Calculated properties

crystal  theory  remark  hopping rate per path in the easiest direction at 25 °C [s⁻¹]  hopping rate per path in the easiest direction at 100 °C [s⁻¹]  hopping rate per path in the easiest direction at 250 °C [s⁻¹]  hopping rate per path in the easiest direction at 400 °C [s⁻¹]
isolated Cu adatom on strained Mo(110) (in-plane εxx = εyy = −1.5%)  transition-state theory on r²SCAN+rVV10  not checked against measurements  5.5e+07  4e+08  3.9e+09  1.4e+10
adsorbed Rh monomer on two Rh monolayers grown pseudomorphically on Ru(0001)  transition-state theory on r²SCAN+rVV10 with PBEsol's prefactor  not checked against measurements; the program warned about an electronic state; functionals disagree on its spin; the slab's magnetism may be an artefact; the added element's arrangement is assumed  2.3e+09  9.6e+09  4.9e+10  1.2e+11